First-principles data

When Li on Ga's site next to N on O's site in beta-Ga2O3 in C2/m (in its lowest form at each charge) is calculated with HSE06 hybrid DFT (remark: the supercell may bias an open shell's anisotropy; not checked against measurements), the minimum eigenvalue of the elastic dipole tensor P(q = +2), electron chemical potential at the VBM (positive for a defect that expands the host) is -1.6 eV, the elastic dipole P_mid (intermediate eigenvalue, positive for outward expansion of the crystal), charge +2, E_F = VBM is 2.8 eV and the highest principal component of the elastic dipole tensor, P_max (charge state +2, Fermi level at the valence band maximum, positive for expansion of the host) is 12.1 eV. When rhodium substituting for aluminum (Rh(Al)) in sapphire (alumina) (ground-state structure at each charge state q) is calculated with r2SCAN meta-GGA (remark: not checked against measurements), the lowest eigenvalue of the elastic dipole tensor in charge state 0 (positive for lattice expansion) is 8.6 eV, the second-largest principal component of the elastic dipole tensor for charge state 0 (positive if the defect expands the lattice) is 9.4 eV and the largest principal value of the elastic dipole tensor in charge state 0 (positive for lattice expansion) is 9.4 eV. When a nitrogen substitutional (N(C)) in C (carbon) in #227 (ground-state structure at each charge state q) is calculated with DD-r2SCAN, the lowest eigenvalue of the elastic dipole tensor in charge state 0 (positive for lattice expansion) is -3.6 eV, the second-largest principal component of the elastic dipole tensor for charge state 0 (positive if the defect expands the lattice) is -3.6 eV and the largest principal value of the elastic dipole tensor in charge state 0 (positive for lattice expansion) is 20.7 eV. When carbon at an interstitial site (C(i)) in ferroelectric orthorhombic hafnium oxide (ground-state configuration along the migration path) is calculated with HSE06 hybrid DFT (remark: a rival form or path lies close; not checked against measurements), the minimum eigenvalue of the elastic dipole tensor P(q = -2), electron chemical potential at the VBM (positive for a defect that expands the host) is 2.5 eV, the elastic dipole P_mid (intermediate eigenvalue, positive for outward expansion of the crystal), charge -2, E_F = VBM is 13.0 eV and the highest principal component of the elastic dipole tensor, P_max (charge state -2, Fermi level at the valence band maximum, positive for expansion of the host) is 25.5 eV. When Cu on Zn's site next to a vacancy of O in wurtzite ZnO in P63mc (in its lowest form at each charge) is calculated with HSEsol (remark: not checked against measurements), the minimum eigenvalue of the elastic dipole tensor P(q = -1), electron chemical potential at the VBM (positive for a defect that expands the host) is -12.8 eV, the elastic dipole P_mid (intermediate eigenvalue, positive for outward expansion of the crystal), charge -1, E_F = VBM is -11.3 eV and the highest principal component of the elastic dipole tensor, P_max (charge state -1, Fermi level at the valence band maximum, positive for expansion of the host) is -9.4 eV. We ran HSE06 hybrid DFT on N on O's site in α-quartz SiO2 in P3221 (in its lowest form at each charge) (remark: the supercell may bias an open shell's anisotropy; not checked against measurements) and found that its lowest eigenvalue of the elastic dipole tensor in charge state 0 (positive for lattice expansion) is -0.4 eV, its second-largest principal component of the elastic dipole tensor for charge state 0 (positive if the defect expands the lattice) is 0.3 eV and its largest principal value of the elastic dipole tensor in charge state 0 (positive for lattice expansion) is 1.7 eV. When a pair made of hydrogen at an interstitial site and titanium substituting for hafnium (H(i)–Ti(Hf)) in ordered Hf0.5Zr0.5O2 in #7 (ordered alloy, ground-state structure in each charge state) is calculated with HSE06 hybrid DFT (remark: the supercell may bias an open shell's anisotropy; not checked against measurements), the minimum eigenvalue of the elastic dipole tensor P(q = -2), electron chemical potential at the VBM (positive for a defect that expands the host) is -3.6 eV, the elastic dipole P_mid (intermediate eigenvalue, positive for outward expansion of the crystal), charge -2, E_F = VBM is 6.1 eV and the highest principal component of the elastic dipole tensor, P_max (charge state -2, Fermi level at the valence band maximum, positive for expansion of the host) is 9.6 eV. We ran r2SCAN meta-GGA on rhenium substituting for gallium (Re(Ga)) in GaN (gallium nitride) (ground-state structure at each charge state q) (remark: not checked against measurements) and found that its minimum eigenvalue of the elastic dipole tensor P(q = +1), electron chemical potential at the VBM (positive for a defect that expands the host) is 1.4 eV, its elastic dipole P_mid (intermediate eigenvalue, positive for outward expansion of the crystal), charge +1, E_F = VBM is 7.1 eV and its highest principal component of the elastic dipole tensor, P_max (charge state +1, Fermi level at the valence band maximum, positive for expansion of the host) is 8.4 eV. We ran r2SCAN meta-GGA on a vacancy of In in zinc-blende InP in F-43m (in its lowest form at each charge) and found that its minimum eigenvalue of the elastic dipole tensor P(q = -2), electron chemical potential at the VBM (positive for a defect that expands the host) is -10.5 eV, its elastic dipole P_mid (intermediate eigenvalue, positive for outward expansion of the crystal), charge -2, E_F = VBM is -6.0 eV and its highest principal component of the elastic dipole tensor, P_max (charge state -2, Fermi level at the valence band maximum, positive for expansion of the host) is -6.0 eV. We ran r2SCAN meta-GGA on lanthanum at an interstitial site (La(i)) in 4H-silicon carbide (ground-state configuration along the migration path) (remark: not checked against measurements) and found that its minimum eigenvalue of the elastic dipole tensor P(q = +3), electron chemical potential at the VBM (positive for a defect that expands the host) is 20.1 eV, its elastic dipole P_mid (intermediate eigenvalue, positive for outward expansion of the crystal), charge +3, E_F = VBM is 46.2 eV and its highest principal component of the elastic dipole tensor, P_max (charge state +3, Fermi level at the valence band maximum, positive for expansion of the host) is 48.7 eV. When Os on Al's site in wurtzite AlN in P63mc (in its lowest form at each charge) is calculated with r2SCAN meta-GGA (remark: not checked against measurements), the lowest eigenvalue of the elastic dipole tensor in charge state 0 (positive for lattice expansion) is 0.1 eV, the second-largest principal component of the elastic dipole tensor for charge state 0 (positive if the defect expands the lattice) is 7.0 eV and the largest principal value of the elastic dipole tensor in charge state 0 (positive for lattice expansion) is 12.7 eV. When the selenium–vacancy pair (V(Ge)–Se(Ge)) in Ge (germanium) (ground-state configuration along the migration path) is calculated with HSE06 hybrid DFT (remark: the same calculation in r2SCAN missed its lab check), the minimum eigenvalue of the elastic dipole tensor P(q = -2), electron chemical potential at the VBM (positive for a defect that expands the host) is -6.1 eV, the elastic dipole P_mid (intermediate eigenvalue, positive for outward expansion of the crystal), charge -2, E_F = VBM is -6.1 eV and the highest principal component of the elastic dipole tensor, P_max (charge state -2, Fermi level at the valence band maximum, positive for expansion of the host) is -3.4 eV. When a zirconium–oxygen divacancy (V(Zr)–V(O)) in monoclinic zirconia (ground-state structure at each charge state q) is calculated with DD-r2SCAN (remark: not checked against measurements), the minimum eigenvalue of the elastic dipole tensor P(q = -2), electron chemical potential at the VBM (positive for a defect that expands the host) is 0.3 eV, the elastic dipole P_mid (intermediate eigenvalue, positive for outward expansion of the crystal), charge -2, E_F = VBM is 3.7 eV and the highest principal component of the elastic dipole tensor, P_max (charge state -2, Fermi level at the valence band maximum, positive for expansion of the host) is 10.6 eV. When Al on Ti's site in alpha-Ti in P63/mmc is calculated with r2SCAN meta-GGA (remark: the same calculation in PBEsol missed its lab check), the lowest eigenvalue of the elastic dipole tensor (positive for lattice expansion) is -2.1 eV, the intermediate eigenvalue of the elastic dipole tensor (positive for lattice expansion) is -2.1 eV and the largest principal value of the elastic dipole tensor (positive for lattice expansion) is -0.9 eV. We ran DD-r2SCAN on a zinc-on-indium antisite (Zn(In)) in InGaZnO4 (IGZO) in #10 (cation-ordered structure, lowest-energy configuration for each charge state) (remark: not checked against measurements) and found that its minimum eigenvalue of the elastic dipole tensor P(q = -1), electron chemical potential at the VBM (positive for a defect that expands the host) is -6.9 eV, its elastic dipole P_mid (intermediate eigenvalue, positive for outward expansion of the crystal), charge -1, E_F = VBM is -5.2 eV and its highest principal component of the elastic dipole tensor, P_max (charge state -1, Fermi level at the valence band maximum, positive for expansion of the host) is -4.4 eV. When a molybdenum substitutional (Mo(Ru)) in Ru (ruthenium) is calculated with RPBE (remark: the same calculation in PBEsol missed its lab check), the lowest eigenvalue of the elastic dipole tensor (positive for lattice expansion) is 3.3 eV, the intermediate eigenvalue of the elastic dipole tensor (positive for lattice expansion) is 3.3 eV and the largest principal value of the elastic dipole tensor (positive for lattice expansion) is 3.9 eV.